First-principles data

[rev-vdW-DF2] H-terminated Si(111) (one H per surface Si atom), ordered monolayer of the alkyne C10H18 (Si-H* + R-C≡CH → Si-CH=CHR*, R = octyl) (remark: not checked against measurements; a small difference, which magnifies errors): energy change per molecule added on taking the packing density from 3.13 to 3.91 per nm² (negative if energy is released) = -3.1 eV, energy change per molecule added on taking the packing density from 3.91 to 5.21 per nm² (negative if energy is released) = -1.1 eV
[r²SCAN+rVV10 on rev-vdW-DF2 geometries] clean Mo(110), ordered monolayer of the phosphonic acid C2H7O3P (R-PO(OH)2 → RPO3H* + ½ H2, R = ethyl) (remark: not checked against measurements; a small difference, which magnifies errors): energy change per molecule added on taking the packing density from 3.58 to 4.09 per nm² (negative if energy is released) = -3.6 eV, energy change per molecule added on taking the packing density from 4.09 to 4.77 per nm² (negative if energy is released) = -3.9 eV
[r²SCAN+rVV10] clean Cu(111), inhibitor layer of hexanethiol (bound by HexSH → C6H13S* + ½ H2), in-plane cell area 1.48 nm² (remark: this method missed its lab check on layers' densities and losses): ΔE_rxn per added molecule, 4 → 4.7 nm⁻² = -1.47 eV, ΔE_rxn per added molecule, 4.7 → 5.4 nm⁻² = -1.43 eV, ΔE_rxn per added molecule, 5.4 → 6.1 nm⁻² = -2.08 eV, ΔE_rxn per added molecule, 6.1 → 6.7 nm⁻² = 1.97 eV
[rev-vdW-DF2] uncoated Cu2O(111) substrate, ordered monolayer of the sulfonic acid C12H26O3S (R-SO3H → RSO3* + H*, R = dodecyl, H* on a surface anion) (remark: not checked against measurements; a non-stoichiometric surface may be more stable; a small difference, which magnifies errors; at one density or more, not every molecule is bonded to the surface; at one density or more, protons moved, so the layer isn't quite the equation's product; at one density or more, includes a rearrangement of the surface): energy change per molecule added on taking the packing density from 3.23 to 4.84 per nm² (negative if energy is released) = -1.6 eV
[RPBE//r²SCAN+rVV10] bare W(110), inhibitor layer of 1,3-dimethylimidazol-2-ylidene (bound by IMe → C5H7N2* + ½ H2), 1.48 nm² cell (remark: r2SCAN+rVV10 missed its lab check on layers' densities and losses): ΔE_rxn per added molecule, 0 → 0.7 nm⁻² = -1.19 eV, ΔE_rxn per added molecule, 0.7 → 1.3 nm⁻² = -1.17 eV, ΔE_rxn per added molecule, 1.3 → 2 nm⁻² = -0.27 eV, ΔE_rxn per added molecule, 2 → 2.7 nm⁻² = -0.04 eV
[rev-vdW-DF2//r²SCAN+rVV10] amorphous SiO2 film surface with an areal OH density of 4.1/nm², inhibitor layer of 1,3-diisopropylimidazol-2-ylidene (bound by IiPr + H* → C9H17N2*), in-plane cell area 1.45 nm² (remark: r2SCAN+rVV10 missed its lab check on layers' densities and losses; one more molecule would fit; one patch of a glass that a learned potential made; the slab has a lower form): ΔE_rxn per added molecule, 0 → 0.7 nm⁻² = -2.45 eV, ΔE_rxn per added molecule, 0.7 → 1.4 nm⁻² = -1.71 eV
[BEEF-vdW on rev-vdW-DF2 geometries] α-Al2O3(0001) hydroxylated to 15.3 bridge-bonded OH per nm², ordered monolayer of the silanetriol C6H8O3Si (O-H* + R-Si(OH)3 → O-Si(OH)2R* + H2O, R = phenyl) (remark: not checked against measurements; the silanes aren't cross-linked; a small difference, which magnifies errors): energy change per molecule added on taking the packing density from 3.41 to 5.11 per nm² (negative if energy is released) = 2.9 eV
[optB88-vdW on rev-vdW-DF2 geometries] clean Ru(0001), ordered monolayer of the carboxylic acid C13H10O2 (R-COOH → RCOO* + ½ H2, R = biphenyl-4-yl) (remark: not checked against measurements; a small difference, which magnifies errors): energy change per molecule added on taking the packing density from 3.17 to 3.97 per nm² (negative if energy is released) = -2.9 eV, energy change per molecule added on taking the packing density from 3.97 to 4.54 per nm² (negative if energy is released) = -2.7 eV
[BEEF-vdW on rev-vdW-DF2 geometries] pristine m-HfO2(001), ordered monolayer of the phosphonic acid C12H27O3P (R-PO(OH)2 → RPO3H* + H*, R = dodecyl, H* on a surface anion) (remark: not checked against measurements; a small difference, which magnifies errors; at one density or more, includes a rearrangement of the surface; at one density or more, protons moved, so the layer isn't quite the equation's product): energy change per molecule added on taking the packing density from 2.53 to 3.79 per nm² (negative if energy is released) = -2.8 eV
[rev-vdW-DF2//r²SCAN+rVV10] amorphous TiO2 film surface with an areal OH density of 4.1/nm², inhibitor layer of pyridine (bound by pyridine + H* → C5H6N*), in-plane cell area 1.46 nm² (remark: r2SCAN+rVV10 missed its lab check on layers' densities and losses; one patch of a glass that a learned potential made): ΔE_rxn per added molecule, 0 → 0.7 nm⁻² = -1.40 eV
[rev-vdW-DF2//r²SCAN+rVV10] bare TiN(100), inhibitor layer of diethyl disulfide (bound by Et2S2 → 2 C2H5S*), 1.78 nm² cell (remark: r2SCAN+rVV10 missed its lab check on layers' densities and losses): ΔE_rxn per added molecule, 0 → 0.6 nm⁻² = -2.53 eV, ΔE_rxn per added molecule, 0.6 → 1.1 nm⁻² = -2.47 eV, ΔE_rxn per added molecule, 1.1 → 1.7 nm⁻² = -2.54 eV, ΔE_rxn per added molecule, 1.7 → 2.2 nm⁻² = -2.38 eV